Experiment gives Ir2P (Fm-3m) a density of 16.163 g/cm³ (x-ray). Within PBE, antifluorite Ir₂P is found to have a density of 15.83 g/cm3, an energy relative to competing phases of -27 meV atom⁻¹, a cohesive energy of the solid of 6.45 eV atom⁻¹ and a DOS at EF of 0.29 per eV per atom.
ytterbium telluride (YbTe) (F4̄3m) was studied in r2SCAN+rVV10, where its density equals 5.86 g/cm3 and its cohesive energy of the solid equals 3.81 eV atom⁻¹.
Within r2SCAN+rVV10, cesium nickel oxide (Cs₂NiO₃) (C2/m) is found to have a density of 4.86 g/cm3 and a cohesive energy of the solid of 3.80 eV atom⁻¹.
When Ba3GeO5 (tetragonal) is measured, the density is 5.79 g/cm³. Ba₃GeO₅ (I4/mcm) was studied in r2SCAN, where its density equals 6.02 g/cm3, its energy relative to competing phases equals -9 meV atom⁻¹ and its cohesive energy of the solid equals 5.42 eV atom⁻¹.
Within r2SCAN, rhodium niobium oxide (RhNbO₄) (Cmmm) is found to have a density of 6.45 g/cm3, a cohesive energy of the solid of 5.90 eV atom⁻¹ and a DOS at EF of 0.132 per eV per atom.
Within r2SCAN, HfNi₃Au₂ intermetallic (R3m) is found to have a density of 14.61 g/cm3, an energy relative to competing phases of 14 meV atom⁻¹, a cohesive energy of the solid of 4.86 eV atom⁻¹ and a DOS at EF of 0.52 per eV per atom.
Within PBE, silver barium rhenium oxide (AgBa₂ReO₆) (Fm3̄m) is found to have a density of 7.13 g/cm3, an energy relative to competing phases of 49 meV atom⁻¹ and a cohesive energy of the solid of 5.26 eV atom⁻¹.
Within r2SCAN, yttrium scandium boride (YScB₈) (P4/mbm) is found to have a density of 3.75 g/cm3, an energy relative to competing phases of 16 meV atom⁻¹, a cohesive energy of the solid of 6.36 eV atom⁻¹ and a DOS at EF of 0.11 per eV per atom.
Within PBE, elpasolite FeNaK₂F₆ is found to have a density of 2.96 g/cm3, an energy relative to competing phases of -24 meV atom⁻¹ and a cohesive energy of the solid of 4.09 eV atom⁻¹.
barium iron oxide (Ba₂Fe₂O₅) (Amm2) was studied in r2SCAN, where its density equals 5.84 g/cm3, its energy relative to competing phases equals 95 meV atom⁻¹ and its cohesive energy of the solid equals 5.30 eV atom⁻¹.
CsRbFe2Te4 (Cm) was studied in r2SCAN+rVV10, where its density equals 4.93 g/cm3, its energy relative to competing phases equals 3 meV atom⁻¹ and its cohesive energy of the solid equals 3.33 eV atom⁻¹.
lithium calcium titanium oxide (Li₂CaTiO₄) (I4̄2m) was studied in r2SCAN+U, where its density equals 3.09 g/cm3 and its energy relative to competing phases equals 33 meV atom⁻¹.
lithium iron titanium oxide (LiFeTiO₄) (Imma) was studied in r2SCAN, where its density equals 3.95 g/cm3, its energy relative to competing phases equals 49 meV atom⁻¹ and its cohesive energy of the solid equals 5.68 eV atom⁻¹.
Within r2SCAN, Ni5Be4P (C2/m) is found to have a density of 6.57 g/cm3, an energy relative to competing phases of 34 meV atom⁻¹, a cohesive energy of the solid of 4.62 eV atom⁻¹ and a DOS at EF of 0.46 per eV per atom.
Within LAK, ordered Na₀.₅Li₂.₅P (P4/mmm) is found to have a density of 1.79 g/cm3.
La₃Ge₃Br₂ (C2/m) was studied in PBE, where its density equals 5.92 g/cm3, its energy relative to competing phases equals -15 meV atom⁻¹, its cohesive energy of the solid equals 4.58 eV atom⁻¹ and its DOS at EF equals 0.30 per eV per atom.
Within r2SCAN, manganese ruthenium rhodium germanide (MnRuRhGe) (P4/nmm) is found to have a density of 10.18 g/cm3, an energy relative to competing phases of 11 meV atom⁻¹, a cohesive energy of the solid of 5.17 eV atom⁻¹ and a DOS at EF of 0.64 per eV per atom.
lithium aluminum silicide (Li₅AlSi₂) (P6̄m2) was studied in PBE, where its density equals 1.48 g/cm3, its energy relative to competing phases equals 80 meV atom⁻¹, its cohesive energy of the solid equals 2.75 eV atom⁻¹ and its DOS at EF equals 0.31 per eV per atom.
Within PBE, KCr3O8 (C2/m) is found to have a density of 2.84 g/cm3, an energy relative to competing phases of -46 meV atom⁻¹ and a cohesive energy of the solid of 5.12 eV atom⁻¹.
AlAgSiTe₄ (I4̄) was studied in r2SCAN, where its density equals 5.11 g/cm3, its energy relative to competing phases equals 41 meV atom⁻¹ and its cohesive energy of the solid equals 3.14 eV atom⁻¹.
lutetium hafnium nitride (LuHf₂N₂) (P3̄m1) was studied in r2SCAN, where its density equals 12.79 g/cm3, its energy relative to competing phases equals 126 meV atom⁻¹, its cohesive energy of the solid equals 6.85 eV atom⁻¹ and its DOS at EF equals 0.54 per eV per atom.
Ce2Ni5Zn2 (R-3m) was studied in PBE, where its density equals 8.52 g/cm3, its energy relative to competing phases equals 39 meV atom⁻¹, its cohesive energy of the solid equals 4.22 eV atom⁻¹ and its DOS at EF equals 1.27 per eV per atom.
Within r2SCAN, neptunium palladium arsenide (NpPdAs) (P6₃/mmc) is found to have a density of 10.99 g/cm3, an energy relative to competing phases of -82 meV atom⁻¹, a cohesive energy of the solid of 4.90 eV atom⁻¹ and a DOS at EF of 0.14 per eV per atom.
Measurements on MgAs4 (P41212) find a density of 4.62 g/cm³. Within r2SCAN+rVV10, magnesium arsenide (MgAs₄) (P4₁2₁2) is found to have a density of 4.65 g/cm3, an energy relative to competing phases of -43 meV atom⁻¹ and a cohesive energy of the solid of 3.11 eV atom⁻¹.
In experiments on Te2I (Pnma), the density is 5.88 g/cm³ (single crystal, X-ray density, X-ray diffraction). Te₂I (Pmmm) was studied in r2SCAN+rVV10, where its density equals 6.07 g/cm3, its energy relative to competing phases equals 111 meV atom⁻¹, its cohesive energy of the solid equals 2.11 eV atom⁻¹ and its DOS at EF equals 0.47 per eV per atom.
Li₄BN₅ (P4/mmm) was studied in r2SCAN+rVV10, where its density equals 1.48 g/cm3, its energy relative to competing phases equals 60 meV atom⁻¹ and its cohesive energy of the solid equals 4.31 eV atom⁻¹.
Within r2SCAN, cadmium uranium fluoride (CdUF₆) (P6̄) is found to have a density of 6.83 g/cm3 and a cohesive energy of the solid of 4.91 eV atom⁻¹.
Within r2SCAN, cesium tantalum chloride (CsTaCl₆) (C2/c) is found to have a density of 3.63 g/cm3, an energy relative to competing phases of -84 meV atom⁻¹ and a cohesive energy of the solid of 3.88 eV atom⁻¹.
Within r2SCAN, Pb2CrTiO6 (I4mm) is found to have a density of 7.87 g/cm3, an energy relative to competing phases of 67 meV atom⁻¹ and a cohesive energy of the solid of 5.22 eV atom⁻¹.
Within r2SCAN+D4, P₃O₅F₃ (Cm) is found to have a density of 2.23 g/cm3 and an energy relative to competing phases of 53 meV atom⁻¹.
Experiment gives OsO2 (P42/mnm) a cohesive energy of 5.47 eV per atom (heats of formation). Experiment gives OsO2 (phase not stated) a density of 11.4 g/cm³ (tetragonal). Within r2SCAN, osmium oxide (OsO₂) (C2/m) is found to have a density of 11.68 g/cm3, a cohesive energy of the solid of 5.59 eV atom⁻¹ and a DOS at EF of 0.292 per eV per atom.
YPb3 (Pm-3m) was studied in r2SCAN, where its density equals 10.28 g/cm3, its energy relative to competing phases equals 17 meV atom⁻¹, its cohesive energy of the solid equals 3.51 eV atom⁻¹ and its DOS at EF equals 0.66 per eV per atom.